First-principles data

Calculations on Y6P3TeSe2 (C2/m) with DFT (LDA) (remark: doubtful: it includes the strain energy of another functional's geometry) yield an E_f of -1.79 eV per atom.
With DFT-HSE06, we obtain for In3Al3As3N2Sb (Cm) (remark: doubtful: it includes the strain energy of another functional's geometry) an E_f of -0.29 eV per atom.